α-cristobalite SiO₂ (101) with silanol number αOH = 4.9 nm⁻² (single silanols), surface Si atom (bonded to 3 O, and to N of the adsorbate; 1.4 Å below the adsorbate-free surface's top heavy atom) beside reacted HNCO (turned into CH2NO2 (with OH from the slab, on Si)), adsorption density 0.61 nm⁻² by r²SCAN+rVV10 (remark: other products may be lower) => shortest Si–O bond 1.61 Å, longest Si–O bond length 1.62 Å, substrate–adsorbate bond distance d(Si–N) 1.74 Å